DFT results

According to rev-vdW-DF2, the band of the antisymmetric deformation of CH3 bonded to C (mixed with the bend of CH bonded to two C and Ru; 3 modes per cell) at the reacting site before the step O-H* + O-Ru(EtCp)* → (O)2Ru* + EtCpH (earlier: Ru(EtCp)(dmpd) binds at O-H and loses dmpd as Hdmpd; dmpd = 2,4-dimethylpentadienyl) on a-SiO2 surface at a coverage of 4.1 OH/nm² (1.5 nm² per periodic cell) (remark: not checked against measurements; one small patch, and a learned potential made the glass) has an I_IR per cell (E ⊥ surface) of 0.7 km/mol.